Mg2HgAs2 (I41/acd) by DFT-r2SCAN => net magnetization 0.0 μ_B/atom
Ba1 La2 O4 (Fd-3m), (311)-oriented surface by DFT-r2SCAN => VBM depth below vacuum 3.4 eV